## (101̄0) slab in vacuum with 6 cation layers cleaved from bulk wurtzite ZnO (space group P6_3mc), 2x1 cell, bare film, Be-doped at 1 Zn sites, cell area 34 Å², dopants at the surface cation sites
r²SCAN on r²SCAN+rVV10 geometries results
remark: the same calculation in r2SCAN+rVV10 missed its lab check
Be segregation energy relative to the film center, negative when favorable: -0.357 eV per Be

## free-standing Hf₀.₅Zr₀.₅O₂ slab (parent phase: tetragonal P42/nmc, orientation: (101), cation layers: 6), indexed on a 3.6 × 3.6 × 5.2 Å cell, Hf and Zr in alternate planes, bare, 1 Be for Hf and 1 O vacancy per 45 Å² cell, dopants in the outermost cation layer
one-shot HSE06 on r²SCAN+rVV10 orbitals and geometries results
remark: the same calculation in r2SCAN+rVV10 missed its lab check; the doped film is only metastable; the doped film is only metastable with the dopants in the middle; includes a rearrangement of a face with the dopants in the middle
Be segregation energy relative to the film center, negative when favorable: -1.486 eV per Be